Simulation summary

## TiTaPtAl3 in Amm2, (110) surface, 8.2 Å film
r²SCAN+SOC results
density of electronic states g(E) within roughly 0.2 eV on either side of the Fermi level: 0.602 states/eV per atom

## Mo3S2Se3Te in Cm
rev-vdW-DF2 results
orientationally averaged effective hole mass (harmonic average): 0.955 m_0

## SbVO4 in I41md, neutral Sb monovacancy, cell size N_atoms = 24
DFT-r2SCAN results
total spin magnetic moment of the cell: 3 Bohr magnetons
largest single-site spin moment (m_max): 1.231 Bohr magnetons

## Si2CN4 in Aea2, Mn substituting for Si, 25% Mn
PBEsol+DMFT results
largest persistent d-electron local moment in the paramagnet: 2.939 Bohr magnetons
maximum short-time (τ = 0) d-shell moment: 3.180 Bohr magnetons

## YSc2N3 in P-3m1, Al substituting for Sc, 1 in 8
DFT-r2SCAN results
substitution energy: 2.7 eV

## Nb2W6Mo3 intermetallic in C2/m, (110) facet, 4.4-Å-thick slab
DFT-HSE06 results
E_vac − EF: 4.3 eV

## FeIr3Rh12 intermetallic in P4/mmm
r²SCAN+rVV10 results
density of electronic states g(E) within roughly 0.4 eV on either side of the Fermi level: 1.121 states/eV per atom
electron spin polarization in an energy window around EF: 3.52 %
largest single-site spin moment (m_max): 3.394 Bohr magnetons

## gallium oxide (GaO) in Imm2, (110) facet, 5.8-Å-thick slab
DFT-r2SCAN results
E_vac − EF: 5.3 eV

## AgAlSiS4 in I-4, Zn replacing Al, 1-in-5 replacement
DFT-r2SCAN results
total spin magnetic moment of the cell: 0.998 Bohr magnetons
largest single-site spin moment (m_max): 0.056 Bohr magnetons

## Al2Mo3W2 intermetallic in R-3m
HSEsol results
density of electronic states g(E) within roughly 0.4 eV on either side of the Fermi level: 0.547 states/eV per atom
excess enthalpy over a mechanical mixture of R-3m Al2W5 and R-3m Al2Mo5: -39.11 meV/atom

## potassium strontium bromide (KSrBr3) in Cmcm, (100) facet, 8.8-Å-thick slab
DFT-HSE06 results
calculated minimum direct band gap: 4.663 eV

## La3NiAl5 intermetallic in P31m, Ge replacing Al (9-fold site), 1-in-15 replacement
r²SCAN+rVV10+SOC results
density of electronic states g(E) within roughly 0.4 eV on either side of the Fermi level: 0.586 states/eV per atom

## Ca2Pt3PdZn4 in P-4m2, Au substituting for Zn (site 2 of 3), 1 in 16
DFT-HSE06 results
remark: doubtful: it includes the strain energy of another functional's geometry
substitution energy: 0.6 eV

## Ta2V2CN3 in P3m1
DFT-PBEsol results
mean atomic volume: 12 Å³ per atom

## zirconium titanium tantalum germanide (ZrTi2TaGe2) in P4mm, neutral Ta monovacancy, cell size N_atoms = 24
DFT-r2SCAN results
average displacement of first-nearest-neighbor atoms away from the defect site: -0.016 Å
largest displacement magnitude among host-lattice atoms: 0.071 Å

## gallium aluminum arsenide (GaAlAs2) in P3m1, neutral Al monovacancy (site 2 of 3), cell size N_atoms = 48
PBEsol+D3(BJ) results
remark: doubtful
calculated largest Eg near the Fermi energy: 0.469 eV